compound; symmetry; system; method; remark; result
the aqueous cleavage of the Si-N bond of Si(NHSiH3)2(NH2)-NH2 (a cluster model of silicon nitride) by H3PO4 with H3O⁺; -; 3 further explicit waters, etchant at 1 mol/L, its parts already together, associative path; r2SCAN-D4/SMD//B3LYP-D4; "this method missed its lab check; ωB97M-V's Si-N barriers are far below those from measured etch rates"; "Gibbs energy barrier at 25 °C (largest rise from the reactants or any minimum reached first) 26.4 kJ/mol; log10 of the Eyring rate per bond in s⁻¹ (25 °C, 1 mol/L of preassociated etchant) 8.2"
polar orthorhombic (Pca21) ZrO2 with Nb on 6.25% of the cation sites and N on 3.12% of the anion sites; -; no applied stress, one quasirandom Zr30Nb2O62N2 supercell, single-domain homogeneous reversal by way of the T phase (P4_2/nmc); LDA; not checked against measurements; "switching barrier 36.5 meV per formula unit; energy of the reversed state relative to the start, with the dopants left in place -1.6 meV per formula unit; spontaneous polarization (half the charge switched along c) 56.1 μC/cm²"
bixbyite In2O3; Ia-3; N_{i} center, spin state with total moment 1 μB for defect charge +4 and 0 μB for defect charge +3, metastable form of the defect at charge +3; DD-r2SCAN; the same atoms are lower as another defect; "mass-weighted displacement ΔQ between the charge states (+4/+3) 3.23 amu^½ Å; largest displacement of an atom between the charge states (+4/+3) 0.27 Å"
reaction Rh(CH2CHCH2)(CO)2* → Rh(CO)2* + CH2CHCH2* on Si-terminated MnP-type RhSi(011) (axes b < a < c) precovered with 20.2 Rh per nm²; -; simulation cell of 1.58 nm² in the surface plane; r2SCAN+rVV10//rev-vdW-DF2; "the same calculation in rev-vdW-DF2 missed its lab check on clean surfaces' barriers; an adsorbed state may be short-lived; it may split as it lands; the surface itself rearranges"; activation barrier from the adsorbed reactant 0.24 eV
amorphous HfO2 slab, bare before 10.0 HBr per nm² were added; -; recoil ejection of H3O from the surface, centre-of-mass kick of 6.074 eV on H3O away from the surface along its normal, not covalently bonded, O lying 1.36 Å below the highest atom, 1.19 nm² cell, 0 K, single run; r2SCAN molecular dynamics; a learned potential made the glass; "magnetic moment within the H3O's atomic spheres (at 49.96 fs) 0.00 μB; magnetic moment within the H3O's atomic spheres (at 58.13 fs) 0.00 μB; magnetic moment within the H3O's atomic spheres (at 67.2 fs) 0.00 μB; magnetic moment within the H3O's atomic spheres (at 76.55 fs) 0.00 μB"
non-crystalline Ga-Zn oxide of metal composition Ga:Zn = 2:1; -; "Ga atom (with a share of the trapped electrons; neighbours O at 1.89, 1.95 and 1.98 Å; nearest metal Ga at 2.64 Å; 1.38 Å from the defect) at an O vacancy (charge 0; the missing O was bonded to 3 Ga; nearest metals Ga at 1.4 Å, Ga at 1.5 Å, Ga at 2.8 Å, Ga at 3.4 Å and Ga at 3.6 Å)"; r2SCAN; "not checked against measurements; a learned potential made the glass; includes a lasting rearrangement of the glass; with the core hole its sign may differ"; "initial-state Ga 1s binding-energy shift (relative to its element's mean in the defect-free film) 0.27 eV; initial-state Ga 1s binding-energy shift (relative to the same atom without the defect) -0.17 eV"
reaction Ir(cod)(Cp)* → Ir(cyclo[CCH2CH2CHCHCH2CH2CH])(Cp)* + H* on Ir(211) precovered with 5.5 H per nm²; -; 1.82 nm² cell, cod: 1,5-cyclooctadiene; r2SCAN+rVV10//rev-vdW-DF2; "the same calculation in rev-vdW-DF2 missed its lab check on clean surfaces' barriers; an adsorbate's ring lies on the surface, and has nearly left its metal; the barrier may be far too high, as the path may not begin at the reactant's lowest pose"; activation barrier from the adsorbed reactant 0.59 eV
Co_Al at the Σ11 (113)[1-10] symmetric tilt boundary in L1_2-ordered Al3Sc; -; Γ = 1/1.11 atoms/nm²; r2SCAN; not checked against measurements; segregation energy from a substitutional site in bulk Al3Sc (negative if bound) (most stable site) 0.12 eV
electron-impact ionization of the gaseous pyridine adduct of NbCl5 yielding the pyridine cation, neutral NbCl5 and 2 electrons; -; py: pyridine; B2GP-PLYP-D3(BJ)//ωB97X-D3(BJ); not checked against measurements; thermochemical threshold energy at 0 K 10.39 eV
bulk GaP (F-43m) in which 3.12% of the gallium sites are occupied by silicon (impurity density 7.7×10²⁰ cm⁻³); -; neutral dopants on a regular lattice, r2SCAN cell of the dopant-free crystal, SOC off; r2SCAN; "the same calculation in HSE06 missed its lab check; the sampled k-points may miss some valleys"; "optical effective mass (undoped host with as many electrons in jellium) 0.419 m_e; unscreened plasma energy (undoped host with as many electrons in jellium) 1.59 eV"
amorphous SiOCN containing 11 atomic percent hydrogen (modeled as Si40O40N18C10H14); -; reaction Si-N + H2S → Si-SH + H-N of one molecule with one Si-N bond, at one 1.74 Å bond picked for a low transition state, with the attacked Si bonded to 1 O, 1 N and 2 C, and the leaving N to 1 H and 2 Si at angles of 113° and 121° to the bond; r2SCAN+rVV10; "not checked against measurements; the glass is a bond-switching model"; energy of the molecule beside the bond before it reacts (relative to the free gas and the empty glass) -0.43 eV
Ge; -; nearest-neighbor H_{i}–Ga_{Ge} pair, lowest-energy configuration for each charge state; r2SCAN; -; "lowest principal value of the elastic dipole (positive if it expands the crystal) (charge 0) 4.0 eV; middle principal value of the elastic dipole (positive if it expands the crystal) (charge 0) 4.0 eV; highest principal value of the elastic dipole (positive if it expands the crystal) (charge 0) 6.7 eV"
*Al(CH3)Cl decomposition to *AlCl + *CH3 over the Al-terminated (110) facet of Al3Ta already covered by 9.3 C adatoms per nm²; -; simulation cell of 1.4 nm² in the surface plane; rev-vdW-DF2; "this method missed its lab check on clean surfaces' barriers; the surface itself rearranges; the layer rearranges into a higher form than its reference, and a lower one may exist; an adsorbed state may be short-lived; the layer has a lower arrangement that the search missed; the search may have missed a lower arrangement of the layer; may include a further rebuilding of the surface; only an estimate, as no saddle converged"; activation barrier from the adsorbed reactant 0.20 eV
cubic Mo; Im-3m; randomly placed Nb atoms on Mo sites, N_defects/N_sites = 6.0/100; LDA on PBEsol geometries; -; density of states at the Fermi level 0.53 states/(eV atom)
Cr substituting for Al at the Σ3 (111)[1-10] symmetric tilt grain boundary in RuAl with the CsCl structure; -; Γ = 1/0.62 atoms/nm²; PBEsol; not checked against measurements; segregation energy from a substitutional site in bulk RuAl (negative if bound) (most stable site) 0.00 eV
AlN; -; nearest-neighbor C_{N}–C_{N} pair, charge 0, atom: Al with 2 N at 1.85 Å and 2 C at 1.94 to 1.97 Å, 1.9 Å from the defect; PBEsol ΔSCF on r2SCAN geometries; such values missed their lab check, which had only other elements; core-level Al 2p binding-energy shift (relative to the perfect crystal) -0.55 eV
bare InP(110) surface; -; reaction SiH3(NiPr2) → SiH3* + NiPr2* (dissociative adsorption), 1.47 nm² slab cell; HSE06-D3(BJ)//r2SCAN+rVV10; "r2SCAN+rVV10 missed its lab check on barriers; a lower path may exist"; "activation barrier (from the adsorbed state) 1.19 eV; transition-state energy (relative to the separated reactants) 0.15 eV; reverse barrier 0.78 eV; overall barrier (largest rise from any state to a later one) 1.19 eV"
HfO2 (polar orthorhombic Pca2₁) doped with Y on 6.25% of the cation sublattice and charge-balanced by vacancies on 1.56% of O sites; -; (001)-oriented film at -1% epitaxial strain, biaxial, one Hf30Y2O63 special quasirandom structure, uniform switching in which polar layers become spacers and vice versa; r2SCAN+rVV10; not checked against measurements; "switching barrier 69.1 meV per formula unit; energy of the reversed state relative to the start, with the dopants left in place 20.1 meV per formula unit; spontaneous polarization (half the charge switched along c) 52.4 μC/cm²"
free-standing Hf0.5Zr0.5O2 slab (parent phase: tetragonal P42/nmc, orientation: (100), cation layers: 8); -; indices in the a, b, c = 3.6, 3.6, 5.2 Å setting, Hf/Zr alternating plane by plane, after adsorption of 1 HF per side per 37 Å² cell; r2SCAN+rVV10; "not checked against measurements; it may have no barrier to the lower form; only metastable"; "mean cation Bader charge in cation layer 1 (counted from the surface, mean of both faces) 2.65 e; mean cation Bader charge in cation layer 2 (counted from the surface, mean of both faces) 2.68 e; mean cation Bader charge in cation layer 3 (counted from the surface, mean of both faces) 2.67 e; mean cation Bader charge in cation layer 4 (counted from the surface, mean of both faces) 2.68 e"
the gas-phase protolysis MoCl4 + H2O2 → Mo(OOH)Cl3 + HCl; -; -; transition-state theory with Eckart tunneling on ωB97M-V//ωB97X-D3(BJ); this method missed its lab check on rates; "log10 of the reaction probability per collision (100 °C, high-pressure limit) -5.6; log10 of the reaction probability per collision (200 °C, high-pressure limit) -5.4; log10 of the reaction probability per collision (300 °C, high-pressure limit) -5.3; log10 of the reaction probability per collision (400 °C, high-pressure limit) -5.1"
the gas-phase protolysis NbF5 + PH3 → Nb(PH2)F4 + HF; -; -; transition-state theory with Eckart tunneling on PW6B95-D3(BJ)//ωB97X-D3(BJ); the same calculation in ωB97M-V missed its lab check on rates; "log10 of the rate constant in cm³ molecule⁻¹ s⁻¹ (100 °C, high-pressure limit) -30.2; log10 of the rate constant in cm³ molecule⁻¹ s⁻¹ (200 °C, high-pressure limit) -26.6; log10 of the rate constant in cm³ molecule⁻¹ s⁻¹ (300 °C, high-pressure limit) -24.2; log10 of the rate constant in cm³ molecule⁻¹ s⁻¹ (400 °C, high-pressure limit) -22.5"
hexagonal Ge3N4; P6_3/m; isostructural with β-Si3N4, [2-1-10] tensile strain under uniaxial stress conditions; PBEsol; "not checked against measurements; the crystal gives way abruptly"; engineering tensile strain at the peak stress 16.9 %
Sc2O3 in non-crystalline form; -; one triplet O2 molecule, at one cell's bottleneck, in a ring of 4 Sc and 4 O atoms, centred 1.1 Å from the nearest atom of the undisturbed glass, closest contact O to Sc 2.21 Å; transition-state theory on r2SCAN+rVV10; "not checked against measurements; a learned potential made the glass; bonds of the glass change; the search can miss sites where the gas takes an electron or reacts; for the intact gas, which may also react with the glass; the gas is partly an ion, which semilocal DFT favours; some of the gas's spin passes to the glass; one of the path's saddles is unconfirmed, so the barrier may be too low; a lower path may be missing; uncertain by an order of magnitude or more; a real film may be far more permeable"; "log10 of the permeability in mol/(m s Pa) (that cell's, dilute gas, 25 °C) -69.1; log10 of the permeability in mol/(m s Pa) (that cell's, dilute gas, 200 °C) -49.4; log10 of the permeability in mol/(m s Pa) (that cell's, dilute gas, 400 °C) -39.4"
the reaction SiH3CH3* → SiH2CH3* + H* on Si-terminated Mo3Si(110) precovered with 7.4 Br per nm²; -; 1.35 nm² cell; harmonic transition-state theory on RPBE//rev-vdW-DF2; the layer rearranges into a higher form than its reference, and a lower one may exist; "log10 of the backward rate constant in s⁻¹ (300 °C, per site at unit coverages) 6.1; log10 of the reaction probability per collision from the gas (300 °C, if the layer doesn't block it) -20.8"